Computed values

## clean ruthenium (0001) surface, reaction Hf(NMe2)4 → C8H23HfN4* + H* (by C-H scission; Hf(NMe2)4 = tetrakis(dimethylamido)hafnium) at a full inhibitor layer of chlorotrimethylsilane (bound by SiMe3Cl → SiC3H8Cl* + ½ H2; 1.9 per nm²), 1.57 nm² periodic slab, gas held at 10 Pa
transition-state theory on optB88-vdW//r2SCAN+rVV10 results
remark: not checked against measurements; an unconfirmed saddle; other bonds change too; the inhibitors move aside, over an unknown barrier; with estimated vibrations
log10 of the backward rate constant (s⁻¹) at 250 °C: 6.5
log10 of the reaction probability per impingement at T = 250 °C: 0.0

## bare TiN(100), reaction [C4H9O3P]H* + MoCl5 → [C4H9O3P]MoCl4* + HCl at a full inhibitor layer of butylphosphonic acid (bound by BuPO3H2 → PC4H10O3* + ½ H2; 5.6 per nm²), less one molecule per cell,, 1.78 nm² cell, gas at 10 Pa
transition-state theory on rev-vdW-DF2//r2SCAN+rVV10 results
remark: not checked against measurements; an unconfirmed saddle; each molecule is taken to wait as the bound ion; other bonds change too; with estimated vibrations
log10 of the backward rate constant (s⁻¹) at 400 °C: 11.9

## amorphous SiO2 surface with an OH density of 4.1 nm⁻², reaction O-H* + Hf(NMe2)4 → O-Hf(NMe2)3* + HNMe2 (Hf(NMe2)4 = tetrakis(dimethylamido)hafnium) at a full inhibitor layer of butyltrihydroxysilane (bound by Si(nBu)(OH)3 + H* → SiC4H11O2* + H2O; 2.8 per nm²), less one molecule per cell,, 1.45 nm² periodic slab, gas held at 10 Pa
transition-state theory on ωB97M-V//r2SCAN+rVV10 results
remark: not checked against measurements; from a constrained structure, not a true saddle; one patch of a glass that a learned potential made; the slab has a lower form; with estimated vibrations
log10 of the backward rate constant (s⁻¹) at 250 °C: 0.3
log10 of the reaction probability per impingement at T = 250 °C: 0.0

## clean tungsten (110) surface, reaction HfCl4 → HfCl3* + Cl* at a full inhibitor layer of butanethiol (bound by BuSH → C4H9* + S* + ½ H2; 2.7 per nm²), less one molecule per cell,, 1.48 nm² periodic slab, gas held at 10 Pa
transition-state theory on r2SCAN+rVV10 results
remark: not checked against measurements; an unconfirmed saddle; with estimated vibrations
log10 of the backward rate constant (s⁻¹) at 250 °C: 9.3
log10 of the reaction probability per impingement at T = 250 °C: 0.0

## amorphous Al2O3 surface with an OH density of 7.2 nm⁻², reaction O-H* + GaMe3 → O-GaMe2* + CH4 (GaMe3 = trimethylgallium), 1.11 nm² periodic slab, gas held at 10 Pa
transition-state theory on r2SCAN+rVV10 results
remark: this method missed its lab check on sticking probabilities; one patch of a glass that a learned potential made; the slab has a lower form
log10 of the backward rate constant (s⁻¹) at 250 °C: -3.7
log10 of the reaction probability per impingement at T = 250 °C: 0.0

## amorphous Si3N4 surface with 4.3 NH2 nm⁻² and 4.3 NH nm⁻², reaction N-H* + Ru(tmm)(CO)3 → N-Ru(CO)3(tmm·H)* (Ru(tmm)(CO)3 = tricarbonyl(trimethylenemethane)ruthenium), 1.16 nm² periodic slab, gas held at 10 Pa
transition-state theory on optB88-vdW//r2SCAN+rVV10 results
remark: r2SCAN+rVV10 missed its lab check on sticking probabilities; its edge-sharing tetrahedra may be unusually reactive; one patch of a glass that a learned potential made; the reference surface relaxed to a lower form; the saddle may be that of another motion; the slab has a lower form; with estimated vibrations
log10 of the backward rate constant (s⁻¹) at 250 °C: 6.4

## bare Cu(111), reaction Ru(EtCp)2 → C14H17Ru* + H* (by C-H scission; Ru(EtCp)2 = bis(ethylcyclopentadienyl)ruthenium) at a full inhibitor layer of 2,2,6,6-tetramethyl-3,5-heptanedione (enol) (bound by Hthd → C11H19O2* + ½ H2; 1.3 per nm²), less one molecule per cell,, 1.48 nm² cell, gas at 10 Pa
transition-state theory on rev-vdW-DF2//r2SCAN+rVV10 results
remark: not checked against measurements; an unconfirmed saddle; no path to this product was searched; the inhibitors move aside, over an unknown barrier; with estimated vibrations
log10 of the backward rate constant (s⁻¹) at 250 °C: 1.3

## clean molybdenum (110) surface, reaction [O]* + MoCl5 → Cl* + [O]MoCl4 at a full inhibitor layer of butanoic acid (bound by nPrCOOH → C4H7O* + O* + ½ H2; 3.9 per nm²), 1.54 nm² periodic slab, gas held at 10 Pa
transition-state theory on optB88-vdW//r2SCAN+rVV10 results
remark: not checked against measurements; with estimated vibrations
log10 of the backward rate constant (s⁻¹) at 400 °C: 4.9
Arrhenius activation energy of the gaseous product's desorption step, 400 °C: 1.38 eV
log10(k_des/s⁻¹) of the gaseous product at 400 °C: 7.4
log10 of the reaction probability per impingement at T = 400 °C: -3.1

## amorphous HfO2 surface with an OH density of 6.7 nm⁻², reaction O-H* + Hf(NMe2)4 → O-Hf(NMe2)3* + HNMe2 (Hf(NMe2)4 = tetrakis(dimethylamido)hafnium) at a full inhibitor layer of (diethylamino)trimethylsilane (bound by SiMe3(NEt2) + H* → SiC3H9* + C4H11N; 2.5 per nm²), 1.19 nm² periodic slab, gas held at 10 Pa
transition-state theory on HSE06-D3(BJ)//r2SCAN+rVV10 results
remark: not checked against measurements; a surface atom is drawn up, over an unknown barrier; one patch of a glass that a learned potential made; the top may be a constrained point on the way into the layer; with estimated vibrations
log10 of the backward rate constant (s⁻¹) at 250 °C: 4.9